Simulation summary

monoclinic NiAgIn₂ (C2/m) was studied in DFT-r2SCAN, where its formation energy from the elements equals -0.08 eV/atom.
Within PBE+U, rhombohedral K₂Pd₃CrO₆ (R3̄m) is found to have a formation energy from the elements of -1.50 eV/atom.
Within PET-OMat-S (machine-learned potential), rhombohedral Ti₃CN (R3̄) is found to have a formation energy from the elements of -1.12 eV/atom.
monoclinic SrHf₅ (P2/m) was studied in DFT-PBEsol, where its formation energy from the elements equals 0.35 eV/atom.